Simulation summary

compound; symmetry; functional; remark; energy of mixing from V5Se4 and V5S4 in the I4/m structure [meV/atom]
V₅Se₂S₂; C2/m, no. 12; HISS; doubtful: it includes the strain energy of another functional's geometry; -3.766